Simulation summary

At the LAK level, a (010)-oriented surface of monoclinic SiGe [P21/m] (H-terminated 7.8 Å slab) shows an IP of 4.80 eV. According to PBEsol+D3, a (11-20)-oriented surface of rhombohedral MgCd4Te5 [R3m] (slab thickness = 6.9 Å) has an IP of 5.30 eV. At the LDA level, a freestanding sheet of monoclinic Mo2S2SeTe [Cm] (number of layers: 2) (remark: doubtful) shows an IP of 5.83 eV. According to HISS, a freestanding sheet of monoclinic Sn4PtS8Se2 [Cm] (number of layers: 2) (remark: doubtful: the reference from which the result counts may be unsound) has an IP of 7.06 eV. At the LDA level, the (010) surface of YWN3 [Pmc21] (17.7 Å film) shows an IP of 5.20 eV. At the TASK level, a sheet of RhGaSe3 [P21/m] (1 layer) shows an IP of 5.69 eV. At the r2SCAN level, a (11-20)-oriented surface of rhombohedral In3Al2PSb4 [R3m] (slab thickness = 8.8 Å) shows an IP of 5.07 eV. At the PBEsol level, a (100)-oriented surface of orthorhombic Cu2SiSSe2 [Cmc21] (slab thickness = 17.0 Å) shows an IP of 4.92 eV. According to HSE06, a (001)-oriented surface of orthorhombic In2SnO5 [Cmcm] (slab thickness = 5.2 Å) has an IP of 6.37 eV. At the r²SCAN+D3(BJ)-ATM level, a (101)-oriented surface of tetragonal HfO2 [P42/nmc] (slab thickness = 14.6 Å) shows an IP of 7.05 eV. According to r2SCAN, a (11-20)-oriented surface of trigonal InAl2PSb2 [P3m1] (slab thickness = 8.5 Å) has an IP of 5.15 eV. According to HSE06, a (010) film of Ag2Cu2TeO6 (about 9 Å thick (on the ordered crystal's own axes), with Co for the outermost Cu) has an IP of 5.83 eV.